With r²SCAN+rVV10, we obtain for antipolar orthorhombic (Pbca) ZrO2 with Lu on 12.5% of the cation sites and compensating vacancies on 3.12% of the O sites (stress-free, one quasi-random Zr28Lu4O62 cell) (remark: not checked against measurements) an energy relative to the polar Pca21 phase of -11.0 meV per formula unit.
Calculations on the oxidative addition RhCl3(g) + SiH4(g) → RhH(SiH3)Cl3(g) with PBE0-D3(BJ)//ωB97X-D3(BJ) (remark: the same calculation in ωB97M-V missed its lab check on activation energies; a ground state's spin is unsure) yield a transition-state enthalpy at 298 K (relative to the separated reactants, singlet path, step 2 of 2) of -59.5 kJ/mol.